{"compound": "In at the Cu/TaN coincidence phase boundary, (111) plane of Cu against the Ta-terminated (0001) plane of WC-type TaN", "system": "one solute atom per 0.66 nm², with TaN strained -0.6% and -0.6% to fit a 4:3 surface-cell match at 30° rotation", "method": "GGA-PBEsol", "remark": "the same calculation in r2SCAN missed its lab check; an idealized interface, with no sites tried inside the TaN; the conductor would break within itself first", "Rice-Wang change in the work of separation per solute atom (negative if embrittling) (solute on the Cu fracture surface) [eV]": -1.13}
{"compound": "an isolated pair of neutral Na and Ba atoms", "system": "lowest electronic state found, the interaction energy over the bare nuclei's repulsion", "method": "scalar-relativistic r2SCAN", "remark": "not checked against measurements", "screening function (3 Å apart)": 5.22e-05, "screening function (3.25 Å apart)": -6.46e-05, "screening function (3.5 Å apart)": -0.000141}
{"compound": "gas-phase dissociation ZnPh → Zn + Ph", "method": "PBE0-D3(BJ)//ωB97X-D3(BJ)", "remark": "not checked against measurements", "bond dissociation energy at 0 K [eV]": 1.06}
{"compound": "stepped silicon (001)-(2×1) surface, nonrebonded SB edge structure, all other surface sites capped by H", "system": "reaction SiHCl3(g) → SiCl3* + H* (dissociative adsorption) at two neighbouring atoms of a step's edge (bare Si and bare Si), periodic surface cell, 4.73 nm²", "method": "RPBE//r2SCAN+rVV10", "remark": "r2SCAN+rVV10 missed its lab check on barriers; a spin crossing wasn't calculated; its electronic state is in doubt", "activation barrier (from the adsorbed state) [eV]": 0.62, "transition-state energy (relative to the separated reactants) [eV]": 0.90, "reverse barrier [eV]": 2.06, "overall barrier (largest rise from any state to a later one) [eV]": 0.90}
{"compound": "bilayer of GaSe-type Ga2SSe (Se-Ga-Ga-S from the bottom) on H-MoTe2 in AbA CaaC stacking", "system": "site order bottom to top, uppercase = anion, coherently strained layers", "method": "optB86b-vdW", "remark": "not checked against measurements", "valence band maximum relative to the vacuum above [eV]": -5.314, "conduction band minimum relative to the vacuum above [eV]": -4.344}
{"compound": "alpha-Ta2C", "space_group": "P-3m1, #164", "system": "DFT-r2SCAN optimised crystal structure", "method": "HSE06 + Boltzmann transport with a constant mean free path", "remark": "the same calculation in r2SCAN missed its lab check", "apparent carrier density from the size of the mean Hall coefficient at 295 K [×10²² cm⁻³]": 0.488, "Hall mobility at 295 K per nm of mean free path [cm²/(V s)]": 5.94}
{"compound": "(Sr, Ge)-codoped w-GaN with Sr on 8.33% and Ge on 8.33% of cation sites", "system": "unstressed, disorder represented by a single Ga40Sr4Ge4N48 quasirandom cell", "method": "DFT-LDA", "remark": "not checked against measurements; the atoms moved further after the cell was relaxed, which leaves some stress", "static permittivity perpendicular to c (at fixed strain)": 10.72, "static permittivity along c (at fixed strain)": 13.49}
{"compound": "GaN in the flat-layer P6_3/mmc-type hexagonal structure (planarity imposed), 41.7% of cation sites occupied by Er", "system": "unstressed, disorder represented by a single Ga28Er20N48 quasirandom cell", "method": "DFT-LDA", "remark": "not checked against measurements", "energy relative to the wurtzite phase [meV per formula unit]": 170.1}
{"compound": "gas-phase reaction AsCl3 → AsCl2 + Cl", "method": "CCSD(T)//PBE0-D3(BJ)", "bond dissociation enthalpy at 298 K [kJ/mol]": 297.3}
{"compound": "TS2 for aqueous Si–Ge hydrolysis of Si(SiH3)2(OH)-GeH3 (SiGe cluster model) by H2O", "system": "3 further explicit waters, in pure water, direct path with no adduct; at this point: H transfer", "method": "ωB97M-V/SMD//B3LYP-D4", "intrinsic atomic orbital charge on the central Si [e]": 1.03, "intrinsic atomic orbital charge on the leaving Ge [e]": -0.17}
{"compound": "gaseous SiCl(NHMe)", "system": "name: chloro(methylamido)silicon", "method": "ωB97M-V//ωB97X-D3(BJ)", "remark": "not checked against measurements", "vertical ionization energy [eV]": 9.36, "adiabatic ionization energy [eV]": 8.81, "adiabatic electron affinity [eV]": 0.08, "anion vertical detachment energy [eV]": 1.00}
{"compound": "gas-phase dissociative electron attachment e⁻ + SiHMe → SiH⁻ + CH3", "method": "r2SCAN-D4//ωB97X-D3(BJ)", "remark": "not checked against measurements", "thermochemical threshold energy at 0 K [eV]": 1.44}